When a (10-12)-oriented surface of TbCrTeO6 (P-31c, No. 163) is calculated with r2SCAN+U (remark: 4f levels left out), the ionization energy is 5.33 eV.

When the (010) surface of BaB4S7 (Pmn21) is calculated with r2SCAN, the ionization energy is 5.09 eV.

When the (01-1) surface of CaMn4Si5O15 (P-1) is calculated with r2SCAN+U, the ionization energy is 5.85 eV.

We ran r2SCAN on a (100)-oriented surface of Sm2(SeO3)3 (P-1, No. 2) (remark: 4f levels left out) and found that its ionization energy is 6.78 eV.

When the (11-24) surface of SrZnGe (P63/mmc) is calculated with r2SCAN, the ionization energy is 3.49 eV.

When the (010) surface of ZnAl4S7 (Pmn21) is calculated with r2SCAN+rVV10, the ionization energy is 6.54 eV.

When a (001)-oriented surface of α-Cs2MoO4 is calculated with r2SCAN, the ionization energy is 5.70 eV.

We ran r2SCAN on the (011) surface of Gd4Ga2O9 (P21/c) and found that its ionization energy is 5.41 eV.

When a (130)-oriented surface of BaYAgSe3 (Cmcm, No. 63) is calculated with r2SCAN, the ionization energy is 4.46 eV.

We ran r2SCAN on a (010)-oriented surface of RbCu2VS4 (Ama2, No. 40) and found that its ionization energy is 4.34 eV.

We ran r2SCAN on a (10-2)-oriented surface of Ca3HfSi2O9 (P2_1/c, No. 14) and found that its ionization energy is 5.57 eV.

We ran r2SCAN on a (111)-oriented surface of antifluorite Na2O and found that its ionization energy is 3.16 eV.